Computed values

Pd$_{5}$AuCu$_{8}$ [Amm2], at p = 10 GPa
functional: DFT (PBEsol)
volume: 12.3 Å³/atom